Calculated properties

tetragonal lanthanum orthotantalate [I41/a], start: HSE06
functional: G0W0@HSE06
smallest direct quasiparticle gap from G0W0 on top of HSE06: 7.47 eV
smallest vertical gap relative to the band gap Eg, both from HSE06-based G₀W₀: 0.01 eV